{"formula": "amorphous-phase InGaZnO4", "case": "O atom (bonded to 1 In, 1 Ga and 2 Zn; 2.82 Å from the defect) at an O vacancy (charge +2; the missing O was bonded to 2 In and 2 Ga; nearest metals Ga at 2.2 Å, In at 2.3 Å, Ga at 2.3 Å, In at 2.7 Å and Zn at 3.0 Å)", "xc": "LAK on r2SCAN geometries", "remark": "such values missed their lab check; a learned potential made the glass; includes a lasting rearrangement of the glass", "nuclear quadrupole coupling constant C_Q of ¹⁷O [MHz]": 2.12}